First-principles data

According to PBEsol, Si: silicon with 1 B and 1 Sb added, and 4 Si removed, structure 597d2f has an E − E_initial of -1.42 eV.
According to PBEsol, HfO2: monoclinic HfO2 with 1 Al added, and 1 Hf and 2 O removed, in charge state +1, structure 6f14eb has an E − E_initial of -0.24 eV.